Computed values

crystal & system & method & remark & result \\
\hline
RuAl(110) / TiN(111) (N-terminated) coincidence interface containing interstitial F & most stable interstitial site, solute density one per 1.64 nm², cells matched 13:21 at the surfaces, in-plane twist 11.3°, TiN strains 1.7% and -1.2% & DFT-r2SCAN & not checked against measurements; an idealized interface, with no sites tried inside the TiN; a lower, rearranged form isn't counted & segregation energy from the RuAl lattice interior, interstitial reference site (negative = stable segregation) -1.70 eV \\
interstitial C at the Σ7 (321)[-111] symmetric tilt grain boundary in CsCl-type RuAl & 1 solute atom per 1.00 nm² & DFT-PBEsol & not checked against measurements & E$_{seg}$,min (bulk interstitial reference in RuAl, negative = bound) -1.22 eV \\
interstitial F at the metastable form of the coincidence interface of RuAl(110) with O-terminated α-quartz SiO2(0001) & 1 solute per 1.26 nm², 10:6 surface unit cell match, twist angle 0°, SiO$_2$ strain 1.1% and -1% & DFT-r2SCAN & not checked against measurements; an idealized interface, with no sites tried inside the SiO2; the partner has distorted; the clean interface may be only metastable; may not be fully relaxed; the host has moments that may be an artifact; the interface was relaxed in a higher electronic state & E$_{seg}$,min (bulk interstitial reference in RuAl, negative = bound) -5.26 eV \\
RuAl(110) / TaN(0001) (WC type, Ta-terminated) coincidence interface containing interstitial O & 1 solute per 1.51 nm², 6:10 surface unit cell match, twist angle 24.7°, TaN strain 1.6% and -0.5% & RPBE & not checked against measurements; an idealized interface, with no sites tried inside the TaN & E$_{seg}$,min (bulk interstitial reference in RuAl, negative = bound) -1.73 eV \\